{"compound": "ruthenium metal (Ru)", "space_group": "P63/mmc, hexagonal", "system": "step along [1-210] (that of faces tilted towards (10-10)) on the (10-11) surface, one-layer step derived from non-reconstructed vicinal (20-21), 8.5 Å terraces capped by a narrowly spaced plane pair, energetically preferred edge termination at the PBEsol level, its lowest-coordination site being Ru with 8 nearest neighbors, results for the Ru atom having 10 neighbors inside a 3.15 Å radius", "method": "DFT-PBEsol", "outward displacement from the bulk site (normal to the vicinal surface) [Å]": -0.01, "mean change in its bond lengths from the bulk [%]": -0.5, "centre of its occupied d states (relative to the Fermi level) [eV]": -2.98}
{"compound": "RuAl", "space_group": "Pm-3m", "system": "(210) surface, 16.0 Å slab, relaxed in the 1×1 cell, cut between atomic planes 0.67 Å apart, with Ru outermost on one side and Al on the other, on the side cut with Ru outermost, for the Al atom 1.96 Å below the outermost atom", "method": "DFT-r2SCAN", "remark": "r2SCAN probably overstates the clean faces' magnetism", "outward displacement from the bulk site [Å]": -0.13, "lateral displacement from the bulk site [Å]": 0.05, "Bader charge [e]": 2.07, "shortest Al-Ru distance [Å]": 2.516, "atomic magnetic moment [μB]": 0.02}
{"compound": "Cu", "space_group": "Fm-3m", "system": "kink in the B step (close-packed, with a triangular microfacet) on the (111) surface, unreconstructed, from the vicinal (9 11 5) surface with kinks 6.3 Å apart and terraces 7.3 Å wide, for the Cu atom with 7 neighbours within 3.03 Å", "method": "DFT-PBEsol", "outward displacement from the bulk site (normal to the vicinal surface) [Å]": -0.12, "mean change in its bond lengths from the bulk [%]": -2.0, "centre of its occupied d states (relative to the Fermi level) [eV]": -2.43}
{"compound": "titanium mononitride (TiN)", "space_group": "Fm-3m, cubic", "system": "open step along [11-2] on the N-ended (111) surface, unreconstructed, one layer high, from the vicinal (153) surface with terraces 4.5 Å wide, lowest-energy edge termination in PBEsol at midway chemical potentials, whose least coordinated atom is N with 3 neighbours, with 1 fewer N atom per period than the crystal and its terraces would have, for the Ti atom with 4 neighbours within 2.53 Å", "method": "DFT-PBEsol", "outward displacement from the bulk site (normal to the vicinal surface) [Å]": -0.21, "mean change in its bond lengths from the bulk [%]": -6.9, "centre of its occupied d states (relative to the Fermi level) [eV]": -3.58}
{"compound": "platinum (Pt)", "space_group": "Fm-3m, cubic", "system": "kink in the A step (close-packed, with a square microfacet) on the (111) surface, high-index (15 13 23) surface, non-reconstructed, kink separation 12.5 Å, terraces 9.1 Å across, average of the 7-coordinate Pt sites (bond cutoff 3.32 Å)", "method": "DFT-PBEsol", "outward displacement from the bulk site (normal to the vicinal surface) [Å]": -0.20, "mean change in its bond lengths from the bulk [%]": -2.6, "centre of its occupied d states (relative to the Fermi level) [eV]": -2.63}
{"compound": "beryllium (Be)", "space_group": "P63/mmc, hexagonal", "system": "(11-20)-oriented surface, 15.8 Å thick slab, relaxed (1×1) surface, cleaved between atomic layers 1.13 Å apart, Be atom 2.17 Å below the topmost atom", "method": "DFT-r2SCAN", "outward displacement from the bulk site [Å]": 0.01, "lateral displacement from the bulk site [Å]": 0.00, "shortest Be-Be distance [Å]": 2.166}
{"compound": "nickel monoaluminide (NiAl)", "space_group": "Pm-3m, cubic", "system": "step along [1-11] on the (110) surface, unreconstructed monolayer-high step modeled by a (4 3 -1) vicinal slab with 8.2 Å terraces, at the Al site having 12 neighbors within a radius of 2.98 Å", "method": "DFT-PBEsol", "outward displacement from the bulk site (normal to the vicinal surface) [Å]": 0.17, "mean change in its bond lengths from the bulk [%]": 1.1}
{"compound": "NiSi2", "system": "B step (close-packed, with a triangular microfacet) on the (111) surface, fluorite structure, unreconstructed, terrace ending in a whole Si-Ni-Si layer, one layer high, from the vicinal (221) surface with terraces 11.0 Å wide, lowest-energy edge termination in PBEsol at midway chemical potentials, whose least coordinated atom is Ni with 6 neighbours, stoichiometric, for the Ni atom with 6 neighbours within 2.80 Å", "method": "DFT-PBEsol", "outward displacement from the bulk site (normal to the vicinal surface) [Å]": -0.19, "mean change in its bond lengths from the bulk [%]": -1.7, "centre of its occupied d states (relative to the Fermi level) [eV]": -2.94}
{"compound": "boron nitride (BN)", "space_group": "P63/mmc, hexagonal", "system": "(10-10)-oriented surface, layered hexagonal structure, 17.3 Å slab, relaxed in the 1×1 cell, cut between atomic planes 1.44 Å apart, with B and N outermost on both sides, for the B atom 0.56 Å below the outermost atom", "method": "r²SCAN+rVV10", "outward displacement from the bulk site [Å]": -0.13, "lateral displacement from the bulk site [Å]": 0.42, "Bader charge [e]": 2.28, "shortest B-N distance [Å]": 1.449}
{"compound": "aluminum (Al)", "space_group": "Fm-3m, cubic", "system": "open step along [11-2] on the (111) surface, unreconstructed monolayer-high step modeled by a (243) vicinal slab with 8.5 Å terraces, at the Al site having 11 neighbors within a radius of 3.41 Å", "method": "DFT-PBEsol", "outward displacement from the bulk site (normal to the vicinal surface) [Å]": 0.05, "mean change in its bond lengths from the bulk [%]": 0.2}
{"compound": "lithium fluoride (LiF)", "space_group": "Fm-3m, cubic", "system": "(100)-oriented surface, slab thickness 16.0 Å, 1×1 surface unit cell, geometry optimized, interplanar distance at the cut 1.99 Å, mixed Li/F termination on both faces, Li at depth 2.01 Å from the uppermost atom", "method": "DFT-r2SCAN", "outward displacement from the bulk site [Å]": 0.01, "lateral displacement from the bulk site [Å]": 0.00, "Bader charge [e]": 0.91, "shortest Li-F distance [Å]": 1.996}
{"compound": "scandium trialuminide (Al3Sc)", "system": "B step (close-packed, with a triangular microfacet) on the (111) surface, L12 structure, unreconstructed, one layer high, from the vicinal (332) surface with terraces 13.3 Å wide, lowest-energy edge termination in PBEsol at midway chemical potentials, whose least coordinated atom is Al with 7 neighbours, with 0.33 fewer Sc atoms per period than the crystal and its terraces would have, mean over the Sc atoms with 9 neighbours within 3.46 Å", "method": "DFT-PBEsol", "outward displacement from the bulk site (normal to the vicinal surface) [Å]": -0.04, "mean change in its bond lengths from the bulk [%]": -0.8, "centre of its occupied d states (relative to the Fermi level) [eV]": -1.38}
{"compound": "tungsten (W)", "space_group": "Im-3m, cubic", "system": "step along [1-11] on the (110) surface, unreconstructed monolayer-high step modeled by a (3 2 -1) vicinal slab with 6.4 Å terraces, at the W site having 8 neighbors within a radius of 3.28 Å", "method": "DFT-PBEsol", "outward displacement from the bulk site (normal to the vicinal surface) [Å]": -0.18, "mean change in its bond lengths from the bulk [%]": -2.6, "centre of its occupied d states (relative to the Fermi level) [eV]": -2.22}
{"compound": "silicon carbide (SiC)", "space_group": "P63mc, hexagonal", "system": "(10-11)-oriented surface, 4H polytype, 15.5 Å slab, relaxed in the 1×1 cell, cut between atomic planes 0.48 Å apart, with Si outermost on one side and C on the other, on the side cut with Si outermost, for the C atom 0.59 Å below the outermost atom", "method": "DFT-r2SCAN", "remark": "may depend on the slab's thickness", "outward displacement from the bulk site [Å]": -0.07, "lateral displacement from the bulk site [Å]": 0.04, "Bader charge [e]": -2.52, "shortest C-Si distance [Å]": 1.725, "atomic magnetic moment [μB]": 0.00}
{"compound": "gallium(III) nitride (GaN)", "space_group": "P63mc, hexagonal", "system": "(10-10)-oriented surface, Ga atom 0.25 Å beneath the top atom of a 19.3 Å wurtzite slab, relaxed with 1×1 periodicity, cleaved between layers separated by 1.84 Å, Ga and N exposed on each face", "method": "DFT-r2SCAN", "outward displacement from the bulk site [Å]": -0.28, "lateral displacement from the bulk site [Å]": 0.17, "Bader charge [e]": 1.51, "shortest Ga-N distance [Å]": 1.812}
{"compound": "molybdenum (Mo)", "space_group": "Im-3m, cubic", "system": "kink in the step along [1-11] on the (110) surface, Mo atom with coordination number 8 (cutoff 3.25 Å) on the unreconstructed (11 7 -2) vicinal surface, kink spacing 7.2 Å, terrace width 8.6 Å", "method": "DFT-PBEsol", "outward displacement from the bulk site (normal to the vicinal surface) [Å]": -0.20, "mean change in its bond lengths from the bulk [%]": -3.3, "centre of its occupied d states (relative to the Fermi level) [eV]": -2.27}
{"compound": "MoS2", "space_group": "P63/mmc", "system": "(0001) surface, 2H polytype, 24.9 Å slab, relaxed in the 1×1 cell, cut between atomic planes 3.10 Å apart, with S outermost on both sides, for the Mo atom 1.56 Å below the outermost atom", "method": "r²SCAN+rVV10", "outward displacement from the bulk site [Å]": 0.00, "lateral displacement from the bulk site [Å]": 0.00, "Bader charge [e]": 1.29, "shortest Mo-S distance [Å]": 2.404}
{"compound": "rhodium metal (Rh)", "space_group": "Fm-3m, cubic", "system": "step along [010] on the (100) surface, unreconstructed monolayer-high step modeled by a (401) vicinal slab with 7.5 Å terraces, at the Rh site having 6 neighbors within a radius of 3.20 Å", "method": "DFT-PBEsol", "outward displacement from the bulk site (normal to the vicinal surface) [Å]": -0.15, "mean change in its bond lengths from the bulk [%]": -2.8, "centre of its occupied d states (relative to the Fermi level) [eV]": -2.19}
{"compound": "MoSi2", "system": "step along [1-10] on the (110) surface, C11b structure, unreconstructed, one layer high, from the vicinal (1 1 -1) surface with terraces 7.8 Å wide, third lowest-energy edge termination in PBEsol at midway chemical potentials, whose least coordinated atom is Mo with 5 neighbours, with 1 fewer Si atom per period than the crystal and its terraces would have, for the Mo atom with 5 neighbours within 3.13 Å", "method": "DFT-PBEsol", "outward displacement from the bulk site (normal to the vicinal surface) [Å]": -0.13, "mean change in its bond lengths from the bulk [%]": -3.9, "centre of its occupied d states (relative to the Fermi level) [eV]": -1.92}
{"compound": "FeAl", "space_group": "Pm-3m", "system": "(100) surface, 17.0 Å slab, relaxed in the 1×1 cell, cut between atomic planes 1.42 Å apart, with Fe outermost on one side and Al on the other, on the side cut with Al outermost, for the outermost Al atom", "method": "DFT-r2SCAN", "remark": "a lower, probably false magnetic state was set aside", "outward displacement from the bulk site [Å]": -0.16, "lateral displacement from the bulk site [Å]": 0.00, "Bader charge [e]": 1.53, "shortest Al-Fe distance [Å]": 2.345}
{"compound": "tungsten disilicide (WSi2)", "system": "step along [1-11] on the (110) surface, C11b structure, unreconstructed, one layer high, from the vicinal (3 2 -1) surface with terraces 9.8 Å wide, third lowest-energy edge termination in PBEsol at midway chemical potentials, whose least coordinated atom is W with 5 neighbours, with 1 fewer Si atom per period than the crystal and its terraces would have, for the Si atom with 9 neighbours within 3.13 Å", "method": "DFT-PBEsol", "outward displacement from the bulk site (normal to the vicinal surface) [Å]": 0.05, "mean change in its bond lengths from the bulk [%]": -0.2}
{"compound": "cobalt disilicide (CoSi2)", "system": "open step along [11-2] on the (111) surface, fluorite structure, unreconstructed, terrace ending in a whole Si-Co-Si layer, one layer high, from the vicinal (153) surface with terraces 5.6 Å wide, third lowest-energy edge termination in PBEsol at midway chemical potentials, whose least coordinated atom is Co with 4 neighbours, with 1 fewer Si atom per period than the crystal and its terraces would have, mean over the Si atoms with 9 neighbours within 2.76 Å", "method": "DFT-PBEsol", "outward displacement from the bulk site (normal to the vicinal surface) [Å]": -0.03, "mean change in its bond lengths from the bulk [%]": -0.8}
{"compound": "hafnia (HfO2)", "space_group": "P21/c, monoclinic", "system": "(001)-oriented surface, baddeleyite structure, axes a < b < c, β = 100°, 15.6 Å slab, relaxed in the 1×1 cell, cut between atomic planes 0.21 Å apart, with O outermost on both sides, for the Hf atom 1.16 Å below the outermost atom", "method": "DFT-r2SCAN", "outward displacement from the bulk site [Å]": 0.12, "lateral displacement from the bulk site [Å]": 0.06, "Bader charge [e]": 2.60, "shortest Hf-O distance [Å]": 1.999}
{"compound": "cerium dioxide (CeO2)", "space_group": "Fm-3m, cubic", "system": "(111)-oriented surface, fluorite-type structure, 15.7 Å slab, relaxed in the 1×1 cell, cut between atomic planes 1.57 Å apart, with O outermost on both sides, for the Ce atom 0.76 Å below the outermost atom", "method": "DFT-r2SCAN", "outward displacement from the bulk site [Å]": -0.02, "lateral displacement from the bulk site [Å]": 0.00, "Bader charge [e]": 2.37, "shortest Ce-O distance [Å]": 2.317}
{"compound": "ruthenium monosilicide (RuSi)", "space_group": "Pm-3m, cubic", "system": "(110)-oriented surface, outermost Si atom of a relaxed 1×1 slab, Ru–Si-terminated on both sides, thickness 16.5 Å, interlayer spacing 2.06 Å at the cleavage plane", "method": "DFT-r2SCAN", "outward displacement from the bulk site [Å]": 0.06, "lateral displacement from the bulk site [Å]": 0.00, "Bader charge [e]": 0.47, "shortest Si-Ru distance [Å]": 2.527}
{"compound": "aluminum nitride (AlN)", "space_group": "P63mc, hexagonal", "system": "(10-10)-oriented surface, WZ, 18.8 Å slab, (1×1) relaxed, cut through a 1.79 Å layer gap, Al+N termination on each face, top N atom", "method": "DFT-r2SCAN", "outward displacement from the bulk site [Å]": -0.05, "lateral displacement from the bulk site [Å]": 0.48, "Bader charge [e]": -2.34, "shortest N-Al distance [Å]": 1.748}
{"compound": "iridium (Ir)", "space_group": "Fm-3m, cubic", "system": "open step along [11-2] on the (111) surface, mean for Ir atoms coordinated by 9 atoms within 3.25 Å, non-reconstructed (354) vicinal with single-height steps separating terraces of width 10.8 Å", "method": "DFT-PBEsol", "outward displacement from the bulk site (normal to the vicinal surface) [Å]": -0.07, "mean change in its bond lengths from the bulk [%]": -0.9, "centre of its occupied d states (relative to the Fermi level) [eV]": -3.21}